Computed values

Q: What does r2SCAN+rVV10 give for the (10-10) surface of Al3As2Sb [P63mc] (7.1 Å film)?
A: The electron affinity χ is 3.83 eV.